ωB97X-D3(BJ) run on gaseous TiCl4(AsH3)⁺, doublet, cation of: (arsine)tetrachlorotitanium finished: maximum Cl-Ti-Cl angle = 111 degrees